PBE0-D3(BJ) gives the gas-phase reaction TiEt3 → TiEt2 + Et a r(Ti-C), leaving ligand, reactant geometry of 2.090 Å, a sum of Wiberg-Mayer bond orders to the leaving ligand of 0.84, a relaxed force constant of the cleaved bond, before cleavage of 169 N/m, a total Bader charge of the departing ligand in the reactant complex of -0.54 e and an electronic dissociation energy to frozen fragments of 283 kJ mol⁻¹. scalar-relativistic CCSD(T) predicts that a free pair of neutral magnesium and palladium atoms (lowest electronic state found, head-on collision, by centre-of-mass energy) (remark: not checked against measurements) has a r_min at 1 eV of 1.782 Å, a r_min at 3 eV of 1.666 Å, a r_min at 10 eV of 1.465 Å, a r_min at 30 eV of 1.243 Å, a r_min at 100 eV of 0.986 Å and a r_min at 300 eV of 0.740 Å. PBEsol + Boltzmann transport with a constant mean free path gives rock-salt YTe (r2SCAN structure) (remark: the same calculation in r2SCAN missed its lab check; without dispersion, so weakly bound layers or chains may lie too far apart; the lattice has imaginary phonons at 295 K in one or more functionals) a low-field ordinary Hall constant at 295 K (positive if hole-like) of -2.91 ×10⁻¹⁰ m³/C. ωB97M-V//ωB97X-D3(BJ) predicts that the dissociative (e,2e) reaction of gas-phase SiCl(OH) leading to neutral Si(OH) and the Cl⁺ ion (remark: not checked against measurements) has a thermodynamic energy threshold E_thr at 0 K of 17.73 eV. PBEsol gives hafnium-alloyed rutile TiO2 containing 1 Hf in place of Ti per 8 formula units ((001) film at -2% biaxial strain, space group C2/m) (remark: not checked against measurements) a lowest zone-centre optical mode frequency (24-atom cell, LO–TO splitting neglected) of 45 cm-1 and a maximum zone-center optical frequency ω_max for the 24-atom cell excluding LO-TO splitting of 843 cm-1. r²SCAN predicts that ZnO [P63mc] (wurtzite structure, in tension along [0001], other stresses relaxed) has a lateral strain ε_lat normal to the plane containing the load axis and [2-1-10] at 1% longitudinal tensile strain of -0.3 %, a lateral strain ε_lat normal to the plane containing the load axis and [2-1-10] at 2.5% longitudinal tensile strain of -0.8 %, a lateral strain ε_lat normal to the plane containing the load axis and [2-1-10] at 5% longitudinal tensile strain of -1.6 %, a lateral strain ε_lat normal to the plane containing the load axis and [2-1-10] at 7.5% longitudinal tensile strain of -2.3 %, a lateral strain ε_lat normal to the plane containing the load axis and [2-1-10] at 10% longitudinal tensile strain of -2.9 % and a lateral strain ε_lat normal to the plane containing the load axis and [2-1-10] at 12.5% longitudinal tensile strain of -3.4 %. r²SCAN gives an O atom (bonded to 2 Ga and 1 Zn; 2.84 Å from the defect) at an O vacancy (charge +2; the missing O was bonded to 1 In, 1 Ga and 1 Zn; nearest metals In at 1.7 Å, Zn at 2.1 Å, Zn at 3.0 Å, Ga at 3.1 Å and Ga at 3.4 Å) in amorphous InGaZnO4 (remark: not checked against measurements; a learned potential made the glass; includes a lasting rearrangement of the glass; without the cell's charged background, about 0.2 eV higher per unit of positive charge; with the core hole its sign may differ) an initial-state contribution to the O 1s binding energy shift from the average over O atoms in the defect-free film of -0.04 eV and an initial-state O 1s core-level binding energy shift relative to the same atom in the defect-free structure of -0.03 eV. r²SCAN predicts that wurtzite AlN with Zn on 16.7% of the cation sites and Hf on 16.7% of the cation sites ((0001) film at -1% biaxial strain, one quasi-random Al32Zn8Hf8N48 cell) (remark: not checked against measurements) has a longitudinal wave velocity along the c axis at constant electric displacement of 7.69 km s⁻¹. r²SCAN+rVV10 gives AlMe2F adsorbed on hydroxylated α-Al2O3(0001), with 15.3 bridging OH per nm² (coverage 0.73 per nm², intact) a net charge of the adsorbed species by Bader partitioning of 0.02 e and a change in vacuum level on adsorption of 0.77 eV. LDA gives 2L α-In2Se3 (AbBcA/BaCcB, tetrahedral sides outward) (at -2% biaxial strain, sites lettered from the bottom, anions in capitals) (remark: not checked against measurements; a layer's own planes slip at some shifts, so it may keep its form only by symmetry) a VBM energy with the top-side vacuum level set to zero of -4.968 eV and an energy of the conduction band bottom with the top-side vacuum level set to zero of -4.437 eV. PBEsol on r²SCAN+rVV10 geometries gives perovskite SrTiO3 with 1 Zn for Ti and 2 La for Sr in 8 formula units (lowest arrangement found, stress-free, space group P1, pseudocubic axes a ≤ b ≤ c) (remark: this method missed its lab check) an optical dielectric constant along the a axis of 5.90, an optical dielectric constant along the b axis of 5.97 and a clamped-ion dielectric constant in the c direction of 5.93. r²SCAN + T-matrix and Boltzmann transport gives Be_Mg in rock-salt MgO (neutral, Be relaxed off the site) (remark: this method missed its lab check) a critical defect concentration for a 10% drop in κL at 300 K of 4.3e+19 cm⁻³ and a critical defect concentration for a 50% drop in κL at 300 K of 7.8e+20 cm⁻³.